formula	symmetry	system	method	result
Ba2AgCu	R3m, no. 160	biaxial ε_∥ = -2%, (11-20) plane	PBEsol	density of states within about 0.2 eV of the Fermi level 0.669 states/eV per atom; mean Fermi velocity 3.749 10⁵ m/s; energy relative to the unstrained cell 3.017 meV/atom; mean in-plane stress, positive in tension -0.662 GPa
NbNi2Al	P4/mmm, no. 123	-	r2SCAN+rVV10	density of states within about 0.2 eV of the Fermi level 0.669 states/eV per atom; mean Fermi velocity 4.325 10⁵ m/s; Drude plasma energy (mean over directions) 6.168 eV; Drude plasma energy (in the basal plane) 6.685 eV; resistivity times mean free path, ρλ (mean over directions) 7.498 10⁻¹⁶ Ω m²; resistivity times mean free path, ρλ (in the basal plane) 6.271 10⁻¹⁶ Ω m²